DFT results

Task: estimate the MS-PBEl result for Rb$_2$Cd$_2$F$_4$BrCl [I4mm, No. 107].
Answer: ΔE$_f$ -2.0 eV per atom

Q: What does DFT (PBEsol) give for ordered SrPdMnSi$_{1.5}$Ge$_{0.5}$ [C2, No. 5]?
A: The ΔE$_f$ is -0.5 eV per atom.

Task: estimate the optPBE-vdW result for BaPb$_2$SnTe$_4$ [P2/m, No. 10].
Answer: ΔE$_f$ -0.7 eV per atom

Task: estimate the r2SCAN meta-GGA result for Ba$_2$CrNbO$_6$ [Fm$\bar{3}$m, No. 225] (remark: not the ground state).
Answer: ΔE$_f$ -3.1 eV per atom

Task: estimate the rev-vdW-DF2 result for YAg$_2$Ga$_2$ [I4/mmm, No. 139].
Answer: ΔE$_f$ -0.4 eV per atom

Q: What does SevenNet-l3i5 (machine-learned potential) give for Fe$_2$Pd$_3$Zn [P4/mmm, No. 123]?
A: The ΔE$_f$ is -0.2 eV per atom.

Q: What does DFT (PBEsol) give for Ba$_3$OS$_2$ [P$\bar{3}$m1, No. 164]?
A: The ΔE$_f$ is -2.2 eV per atom.

Q: What does rSCAN give for VRu2Si [P4/mmm] (remark: doubtful: it includes the strain energy of another functional's geometry)?
A: The ΔE$_f$ is -0.5 eV per atom.

Q: What does HSE06 hybrid DFT give for Cd$_5$OTe$_4$ [I$\bar{4}$m2, No. 119]?
A: The ΔE$_f$ is -0.6 eV per atom.

Q: What does MACE-MPA-0+D3(BJ) (machine-learned potential) give for SrGa$_4$O$_7$ [C2/c, No. 15]?
A: The ΔE$_f$ is -2.3 eV per atom.

Q: What does r2SCAN meta-GGA give for ordered Sc$_{0.5}$Al$_{0.5}$N [Pmm2, No. 25]?
A: The ΔE$_f$ is -1.7 eV per atom.

Q: What does r2SCAN+rVV10 give for Ga$_3$PAsSb [Cm, No. 8] (remark: doubtful: it includes the strain energy of another functional's geometry)?
A: The ΔE$_f$ is -0.3 eV per atom.

Q: What does PET-OMat-S (machine-learned potential) give for Ag$_2$WTe$_4$ [I$\bar{4}$2m, No. 121] (remark: doubtful: it includes the strain energy of another functional's geometry)?
A: The ΔE$_f$ is 0.0 eV per atom.

Task: estimate the DFT-LDA result for NaIBr2 [R-3m].
Answer: ΔE$_f$ -1.1 eV per atom

Q: What does DFT-LDA give for Rh3ZnGa2 [P4/mmm] (remark: doubtful: it includes the strain energy of another functional's geometry)?
A: The ΔE$_f$ is -0.7 eV per atom.

Q: What does MS0 give for CsRb2GaF6 [P-1] (remark: doubtful: it includes the strain energy of another functional's geometry)?
A: The ΔE$_f$ is -2.8 eV per atom.

Task: estimate the SCAN result for IrPtGe [F$\bar{4}$3m, No. 216] (remark: doubtful: it includes the strain energy of another functional's geometry).
Answer: ΔE$_f$ -0.4 eV per atom

Task: estimate the r2SCAN meta-GGA result for Nb4TaC2N3 [P-6m2].
Answer: ΔE$_f$ -0.9 eV per atom

Q: What does vdW-DF2 give for MgHfBi [P4/nmm, No. 129]?
A: The ΔE$_f$ is -0.2 eV per atom.

Task: estimate the DFT (PBEsol) result for ordered Hf$_{0.5}$Zr$_{0.5}$CrMo [Imm2, No. 44].
Answer: ΔE$_f$ -0.1 eV per atom

Task: estimate the vdW-DF3-opt1 result for Mg2CdZnSe4 [Cm].
Answer: ΔE$_f$ -0.9 eV per atom

Task: estimate the SevenNet-l3i5 (machine-learned potential) result for ZnTlAlSeTe$_3$ [P1, No. 1].
Answer: ΔE$_f$ -0.4 eV per atom

Q: What does PET-OMAD-S (machine-learned potential) give for ordered Sn$_{0.4}$Si$_{0.6}$ [Cm, No. 8]?
A: The ΔE$_f$ is 0.1 eV per atom.

Task: estimate the MACE-MPA-0 (machine-learned potential) result for Nb6Mo [C2/m].
Answer: ΔE$_f$ 0.0 eV per atom